At the MACE-MPA-0 (machine-learned potential) level, a MnAlSi(001) slab [No. 129] (thickness t = 5.7 Å) shows a surface energy per unit area of 1.66 J/m^2.
At the r2SCAN+rVV10 level, a TiPd(110) slab [No. 123] (thickness t = 15.8 Å) shows a surface energy per unit area of 2.30 J/m^2.
According to DFT-PBEsol, the (101) surface of Ta5W4Zn [P4/mmm] (6.3 Å film) has a surface energy per unit area of 3.62 J/m^2.
According to BEEF-vdW, a Bi$_{5}$Sb$_{7}$(010) slab [No. 8] (thickness t = 13.2 Å) (remark: doubtful: it includes the strain energy of another functional's geometry) has a surface energy per unit area of 0.43 J/m^2.
At the r2SCAN+SOC level, a Hf$_{5}$TiN$_{5}$(100) slab [No. 12] (thickness t = 9.4 Å) (remark: doubtful: it includes the strain energy of another functional's geometry) shows a surface energy per unit area of 2.98 J/m^2.
According to DFT-HSE06, a Ta$_{4}$W$_{3}$Mo$_{4}$(110) slab [No. 12] (thickness t = 13.3 Å) (remark: doubtful: it includes the strain energy of another functional's geometry) has a surface energy per unit area of 3.35 J/m^2.
According to r2SCAN+rVV10, a MnCr$_{2}$TaO$_{8}$(100) slab [No. 65] (thickness t = 9.5 Å) (remark: not the ground state; doubtful: it includes the strain energy of another functional's geometry) has a surface energy per unit area of 1.36 J/m^2.
According to r2SCAN+SOC, the (100) surface of IrPdZnSn [I-4m2] (12.4 Å film) (remark: doubtful: it includes the strain energy of another functional's geometry) has a surface energy per unit area of 1.22 J/m^2.
According to DFT (LDA), a MgTi$_{2}$C(11$\bar{2}$0) slab [No. 160] (thickness t = 6.1 Å) (remark: doubtful: it includes the strain energy of another functional's geometry) has a surface energy per unit area of 2.27 J/m^2.
At the DFT-HSE06 level, a VIrGa(10$\bar{1}$0) slab [No. 189] (thickness t = 6.2 Å) (remark: doubtful: it includes the strain energy of another functional's geometry) shows a surface energy per unit area of 2.10 J/m^2.
According to DFT-PBEsol, a SrS$_{3}$(100) slab [No. 113] (thickness t = 6.7 Å) has a surface energy per unit area of 0.36 J/m^2.
At the PET-OMat-S (machine-learned potential) level, a Sc$_{3}$AuAl$_{2}$(110) slab [No. 123] (thickness t = 12.0 Å) shows a surface energy per unit area of 1.20 J/m^2.
At the DFT-r2SCAN level, the (11-20) surface of CdSnO3 [R3c] (5.5 Å film) shows a surface energy per unit area of 1.19 J/m^2.
According to DFT-r2SCAN, the (110) surface of Ti2CoCu [P4mm] (4.3 Å film) has a surface energy per unit area of 1.96 J/m^2.
According to DFT-HSE06, a Zr$_{4}$NbN$_{4}$(100) slab [No. 87] (thickness t = 3.5 Å) (remark: doubtful: it includes the strain energy of another functional's geometry) has a surface energy per unit area of 2.25 J/m^2.
At the DFT-HSE06 level, the (100) surface of Ca3HfZr2N6 [C2/m] (21.1 Å film) shows a surface energy per unit area of 1.00 J/m^2.